First-principles data

Within DFT (r2SCAN), a neutral missing molybdenum atom (v_{Mo}) (site 3 of 3) in tetragonal WMo3N2 [P-4m2, No. 115] (24-site supercell) is found to have a mean outward shift of the defect site's first shell of neighbours of -0.026 Å and a largest shift of a host atom of 0.170 Å. Within DFT (r2SCAN), a neutral hafnium-on-gallium antisite (Hf_{Ga}) in trigonal HfVGaN [P-3m1, No. 164] (32-site supercell) is found to have a mean outward shift of the defect site's first shell of neighbours of 0.041 Å and a largest shift of a host atom of 0.110 Å. A neutral missing chlorine atom (v_{Cl}) (site 1 of 3) in tetragonal Sr6CSeCl6 [P4/mmm, No. 123] (28-site supercell) was studied in DFT (r2SCAN), where its mean outward shift of the defect site's first shell of neighbours equals -0.030 Å and its largest shift of a host atom equals 0.071 Å. Within DFT (r2SCAN), a neutral nickel-on-molybdenum antisite (Ni_{Mo}) in orthorhombic MoNiB2 [Pnma, No. 62] (32-site supercell) is found to have a mean outward shift of the defect site's first shell of neighbours of -0.022 Å and a largest shift of a host atom of 0.080 Å. Within DFT (r2SCAN), a neutral missing potassium atom (v_{K}) in tetragonal KTlSe2 [I4/mcm, No. 140] (32-site supercell) is found to have a mean outward shift of the defect site's first shell of neighbours of -0.044 Å and a largest shift of a host atom of 0.402 Å. A neutral missing zinc atom (v_{Zn}) (site 1 of 3) in orthorhombic Y2Au4Zn5 [Fmmm, No. 69] (33-site supercell) was studied in DFT (r2SCAN), where its mean outward shift of the defect site's first shell of neighbours equals -0.064 Å and its largest shift of a host atom equals 0.082 Å. Within DFT (r2SCAN), a neutral Si-on-Mn antisite in YMnSi [Pnma] (24-atom cell) is found to have a mean outward shift of the defect site's first shell of neighbours of 0.109 Å and a largest shift of a host atom of 0.321 Å. Within DFT (r2SCAN), a neutral missing indium atom (v_{In}) (next to 4 Ag and 4 In) in monoclinic Sr3Ag8In3 [C2/m, No. 12] (28-site supercell) is found to have a mean outward shift of the defect site's first shell of neighbours of -0.103 Å and a largest shift of a host atom of 0.196 Å. A neutral Ti-on-Zn antisite in Ti2ZnAl [P4/mmm] (32-atom cell) was studied in DFT (r2SCAN), where its mean outward shift of the defect site's first shell of neighbours equals 0.007 Å and its largest shift of a host atom equals 0.025 Å. A neutral missing gallium atom (v_{Ga}) (site 2 of 2) in monoclinic InGaP2 [Cm, No. 8] (32-site supercell) was studied in DFT (r2SCAN), where its mean outward shift of the defect site's first shell of neighbours equals -0.125 Å and its largest shift of a host atom equals 0.198 Å. Within r²SCAN+D3(BJ), a neutral missing sulfur atom (v_{S}) (site 4 of 7) in monoclinic Hf3ZrS7Se [Pm, No. 6] (24-site supercell) is found to have a mean outward shift of the defect site's first shell of neighbours of 0.070 Å and a largest shift of a host atom of 0.072 Å. A neutral Sb vacancy (site 4 of 4) in In5Al2Sb7 [P1] (28-atom cell) was studied in DFT (r2SCAN), where its mean outward shift of the defect site's first shell of neighbours equals -0.252 Å and its largest shift of a host atom equals 1.117 Å. A neutral Si vacancy (site 1 of 6) in SnGe9Si6 [R3m] (48-atom cell) was studied in DFT (r2SCAN), where its mean outward shift of the defect site's first shell of neighbours equals -0.239 Å and its largest shift of a host atom equals 0.369 Å. Within hybrid DFT (HSE06), a neutral O vacancy (site 4 of 12) in BaPdI4O12 [P1] (36-atom cell) is found to have a mean outward shift of the defect site's first shell of neighbours of -0.186 Å and a largest shift of a host atom of 0.328 Å. A neutral Al-on-As antisite (next to 4 Al) in InAl4P2As3 [I-4m2] (30-atom cell) was studied in DFT (r2SCAN), where its mean outward shift of the defect site's first shell of neighbours equals 0.110 Å and its largest shift of a host atom equals 0.148 Å. A neutral missing iridium atom (v_{Ir}) (11-fold site) in hexagonal ScIr6Si4 [P-6m2, No. 187] (33-site supercell) was studied in DFT (r2SCAN), where its mean outward shift of the defect site's first shell of neighbours equals -0.051 Å and its largest shift of a host atom equals 0.175 Å. Within DFT (r2SCAN), a neutral missing rubidium atom (v_{Rb}) in rhombohedral RbLaS2 [R-3m, No. 166] (28-site supercell) is found to have a mean outward shift of the defect site's first shell of neighbours of 0.066 Å and a largest shift of a host atom of 0.085 Å. Within DFT (r2SCAN), a neutral Sc vacancy in ScPt3Ga3 [R-3] (28-atom cell) is found to have a mean outward shift of the defect site's first shell of neighbours of -0.080 Å and a largest shift of a host atom of 0.194 Å. A neutral missing copper atom (v_{Cu}) (site 2 of 2) in hexagonal AgCu6In [P-6m2, No. 187] (24-site supercell) was studied in DFT (r2SCAN), where its mean outward shift of the defect site's first shell of neighbours equals -0.008 Å and its largest shift of a host atom equals 0.189 Å. A neutral missing antimony atom (v_{Sb}) in hexagonal Ti4N2PSb [P-6m2, No. 187] (32-site supercell) was studied in DFT (r2SCAN), where its mean outward shift of the defect site's first shell of neighbours equals 0.003 Å and its largest shift of a host atom equals 0.030 Å. Within DFT (r2SCAN), a neutral missing titanium atom (v_{Ti}) (site 2 of 4) in orthorhombic Ti6NbBi [Amm2, No. 38] (32-site supercell) (remark: doubtful: the result may have an error that comes from the set-up or the analysis) is found to have a mean outward shift of the defect site's first shell of neighbours of -0.112 Å. Within DFT (r2SCAN), a neutral S vacancy in La4Te3S [R-3m] (32-atom cell) is found to have a mean outward shift of the defect site's first shell of neighbours of 0.095 Å and a largest shift of a host atom of 0.096 Å. A neutral yttrium-on-scandium antisite (Y_{Sc}) (site 1 of 4) in monoclinic YSc4AlN6 [Pm, No. 6] (24-site supercell) was studied in DFT (r2SCAN), where its mean outward shift of the defect site's first shell of neighbours equals 0.062 Å and its largest shift of a host atom equals 0.088 Å. Within DFT (r2SCAN), a neutral missing scandium atom (v_{Sc}) in hexagonal ScAuIn [P-62m, No. 189] (27-site supercell) is found to have a mean outward shift of the defect site's first shell of neighbours of -0.016 Å and a largest shift of a host atom of 0.297 Å.